{"formula": "intermetallic LuRhSn", "sg": "#189", "xc": "r2SCAN", "bulk modulus [GPa]": 123}
{"formula": "yttrium palladium germanide (YPd₆Ge)", "sg": "#123", "xc": "r2SCAN", "interband ε2 (0.5 eV)": 24, "interband ε2 (0.75 eV)": 20, "interband ε2 (1 eV)": 23, "interband ε2 (1.25 eV)": 30, "interband ε2 (1.5 eV)": 31, "interband ε2 (2 eV)": 28}
{"formula": "zinc iron rhodium oxide (Zn₂Fe₃RhO₈)", "sg": "#166", "xc": "r2SCAN+U", "mean spins with what they induce (Fe) [μB]": 5}
{"formula": "Hf2FeIr", "sg": "P4/mmm", "xc": "r2SCAN", "interband ε2 (0.5 eV)": 48, "interband ε2 (0.75 eV)": 33, "interband ε2 (1 eV)": 25, "interband ε2 (1.25 eV)": 20, "interband ε2 (1.5 eV)": 17, "interband ε2 (2 eV)": 17}
{"formula": "intermetallic Sr₂CuGa₃", "sg": "#69", "xc": "r2SCAN", "bulk modulus [GPa]": 47}
{"formula": "intermetallic Mg₂IrCu₃", "sg": "#166", "xc": "r2SCAN", "formation energy [eV per atom]": -0.2}
{"formula": "PbSb2Te4", "sg": "R-3m", "xc": "r2SCAN+rVV10", "electrons per atom (filled shells, Te 5s)": 1.8, "band centre from the valence band top (filled shells, Te 5s) [eV]": -11.23, "electrons per atom (filled shells, Te 5p)": 4.3, "band centre from the valence band top (filled shells, Te 5p) [eV]": -2.70}
{"formula": "rubidium scandium indium bromide (RbScIn₂Br₆)", "sg": "#148", "xc": "r2SCAN+rVV10", "formation energy [eV per atom]": -1.5}
{"formula": "thorium cobalt silicide (ThCoSi₃)", "sg": "#107", "xc": "r2SCAN", "plasma frequency [eV]": 3.70, "rms Fermi velocity [×10⁵ m/s]": 5.29, "resistivity times mean free path [×10⁻¹⁶ Ω m²]": 20.8, "lowest plasma frequency [eV]": 2.56, "highest plasma frequency [eV]": 4.15, "resistivity times mean free path along best axis [×10⁻¹⁶ Ω m²]": 17.6}
{"formula": "scandium nickel germanide (Sc₂Ni₂Ge)", "sg": "#71", "xc": "r2SCAN", "bulk modulus [GPa]": 126}
{"formula": "barium cerium indium selenide (Ba₂CeInSe₅)", "sg": "#36", "xc": "r2SCAN+rVV10", "site moments (Ce) [μB]": 1.00}
{"formula": "strontium lanthanum manganese oxide (Sr₃LaMn₄O₁₂)", "sg": "#111", "xc": "r2SCAN+U", "density [g/cm³]": 5.99}
{"formula": "K₅CuPoO₂", "sg": "#123", "xc": "r2SCAN+rVV10", "nearest neighbours (Cu–O) [Å]": 1.78, "nearest neighbours (K–O) [Å]": 2.68, "nearest neighbours (K–Po) [Å]": 3.62}
{"formula": "erbium chromium oxide (ErCrO₄)", "sg": "#88", "xc": "r2SCAN+U shifted to the HSE06 gap", "refractive index at long wavelengths": 2.22, "electronic permittivity": 4.94, "refractive index at 589 nm": 2.33, "birefringence at long wavelengths": 0.113, "birefringence at 589 nm": 0.134, "onset of direct absorption at 1 per μm [eV]": 2.63}
{"formula": "intermetallic Ca₃Pd₃Al", "sg": "#63", "xc": "r2SCAN", "field gradient Vzz (Al) [×10²¹ V/m²]": 3.75, "field gradient's asymmetry (Al)": 0.42, "quadrupole coupling size (Al) [MHz]": 13.3, "highest NQR line (Al) [MHz]": 3.86}
{"formula": "barium tin nitride (Ba₉Sn₃N₂)", "sg": "#164", "xc": "r2SCAN", "bulk modulus [GPa]": 25}
{"formula": "holmium oxysulfide", "sg": "#164", "xc": "r2SCAN", "mean Bader basin volume (Ho) [Å³]": 13.6, "mean Bader basin volume (O) [Å³]": 13.6, "mean Bader basin volume (S) [Å³]": 25.8}
{"formula": "intermetallic La₂RuAg", "sg": "#38", "xc": "r2SCAN", "field gradient Vzz (Ru) [×10²¹ V/m²]": 4.78, "field gradient's asymmetry (Ru)": 0.97, "quadrupole coupling size (Ru) [MHz]": 53.1, "highest NQR line (Ru) [MHz]": 14.1, "field gradient Vzz (Ag) [×10²¹ V/m²]": 8.63, "field gradient's asymmetry (Ag)": 0.61}
{"formula": "CsK3Zn4Cl12", "sg": "R32", "xc": "r2SCAN+rVV10", "quadrupole coupling size (K) [MHz]": 0.192, "highest NQR line (K) [MHz]": 0.111}
{"formula": "lithium uranium tin sulfide (LiUSn₂S₅)", "sg": "#36", "xc": "r2SCAN+rVV10", "electron mass within layers [m_e]": 10, "electron density of states mass [m_e]": 7.1, "effective density of conduction states at 300 K [per cm³]": 4.8e+20, "distance to the next conduction band of its spin [eV]": 0.00, "hole mass [m_e]": 0.69, "hole mass within layers [m_e]": 0.62}
{"formula": "intermetallic Sr₂MgPd₃Sn₄", "sg": "#115", "case": "119Sn Mössbauer resonance", "xc": "r2SCAN", "mean isomer shift against CaSnO3 or SnO2 [mm/s]": 1.88}
{"formula": "intermetallic PaPu₂Zn₆", "sg": "#166", "xc": "r2SCAN", "electrons per atom (filled shells, Pa 6d)": 3.9, "band centre from the Fermi level (filled shells, Pa 6d) [eV]": -2.72, "electrons per atom (filled shells, Pa 5f)": 1.9, "band centre from the Fermi level (filled shells, Pa 5f) [eV]": -1.00, "electrons per atom (filled shells, Pu 6d)": 3.5, "band centre from the Fermi level (filled shells, Pu 6d) [eV]": -2.73}
{"formula": "intermetallic Sc₂Cu", "sg": "#62", "xc": "r2SCAN", "plasma frequency [eV]": 1.80, "rms Fermi velocity [×10⁵ m/s]": 2.13, "resistivity times mean free path [×10⁻¹⁶ Ω m²]": 35.6, "lowest plasma frequency [eV]": 1.68, "highest plasma frequency [eV]": 2.00, "resistivity times mean free path along best axis [×10⁻¹⁶ Ω m²]": 30.6}
{"formula": "Sc₈GeAs₃Te₄", "sg": "#166", "xc": "r2SCAN", "resistivity times mean free path along worst axis [×10⁻¹⁶ Ω m²]": 37.1}
{"formula": "magnesium chromium nitride (Mg₃CrN₄)", "sg": "#31", "xc": "r2SCAN", "mean electron effective mass [electron masses]": 3.20}
{"formula": "lanthanum vanadium germanide (LaV₂Ge₂)", "sg": "#139", "xc": "r2SCAN", "volume [Å³ per atom]": 19}
{"formula": "intermetallic Ag₃GaAl₂", "sg": "#59", "xc": "r2SCAN", "interband ε2 (3 eV)": 13, "interband ε2 (5 eV)": 3.3}
{"formula": "lanthanum yttrium phosphide (LaY₂P₃)", "sg": "#164", "xc": "r2SCAN", "shear modulus [GPa]": 56.9, "Young's modulus [GPa]": 139, "Poisson ratio": 0.23, "density [g/cm³]": 4.62, "hydrostatic bulk modulus [GPa]": 84.5, "universal anisotropy index": 0.42}
{"formula": "Sr5Te4Se", "sg": "I4/mmm", "xc": "r2SCAN shifted to the HSE06 gap + spin-orbit coupling", "refractive index at long wavelengths": 2.30, "electronic permittivity": 5.30, "refractive index at 589 nm": 2.47, "birefringence at long wavelengths": 0.003, "birefringence at 589 nm": 0.007, "onset of direct absorption at 1 per μm [eV]": 2.92}
{"formula": "intermetallic TiMnNiAl", "sg": "#216", "xc": "r2SCAN", "reflectance (450 nm) [%]": 51, "reflectance (550 nm) [%]": 47, "reflectance (633 nm) [%]": 60, "reflectance (650 nm) [%]": 62}
{"formula": "intermetallic BaAu₄In₂", "sg": "#139", "xc": "r2SCAN", "permittivity at 633 nm (ε1)": -14, "permittivity at 633 nm (ε2)": 21}
{"formula": "intermetallic Ni₃Rh₂", "sg": "#71", "xc": "r2SCAN", "interband ε2 (3 eV)": 14, "interband ε2 (5 eV)": 4.7}